First-principles data

Crystal & Case & Functional & Remark & Energy of the crystal that it was cut from relative to the bulk rutile (P42/mnm) phase [meV per cation] \\
\hline
freestanding GeO2 thin film with (001) surfaces and 2 cation layers derived from the orthorhombic α-PbO2-type structure (Pbcn) & bare slab, Miller indices for a 4.3 × 5.3 × 4.8 Å cell & HSE06 on r2SCAN+rVV10 geometries & not checked against measurements & 114.9 \\
self-standing TiO2(010) film of 2 cationic layers derived from the bulk brookite structure & bare slab, Miller indices for a 9.2 × 5.4 × 5.1 Å cell & HSE06 on r2SCAN+rVV10 geometries & not checked against measurements; these methods wrongly put other TiO2 phases below rutile & -41.7 \\